Task: estimate the rev-vdW-DF2//r2SCAN+rVV10 result for the etch step (*O)2SiF2 + HCl(g) + NH3(g) → (*O)SiClF2 + *OH + NH3(g) (HCl breaking the Si-O back bond, with NH3 as the proton's relay; once the site has reacted with 1 HF) on α-cristobalite SiO2(101) with 4.9 single silanols per nm² (1.63 nm² cell) (remark: not checked against measurements; a proton is already shared or passed in the adsorbed state).
Answer: co-adsorption energy of the two reactant molecules (negative if bound) -1.84 eV